* sodium calcium antimonide (NaCaSb) (F-43m): r²SCAN+rVV10 enthalpy of formation -0.94 eV atom⁻¹